Simulation summary

La2IrCuGe4 [Amm2]
functional: r²SCAN
density of states at the Fermi level: 0.33 per eV per atom